DFT results

At the BEEF-vdW level, CrFe5Ni6 (C2/m, #12) (remark: doubtful) shows a DOS within ~0.4 eV of EF of 0.887 states/eV per atom, a spin polarisation of the electronic states near the Fermi level of -33.86 % and a maximum atom-resolved spin moment of 2.556 Bohr magnetons.